First-principles data

MnF3 in C2/c (element: Mn) was studied in r2SCAN+U+V (U and V by linear response), where its band gap by r2SCAN+U+V equals 2.38 eV.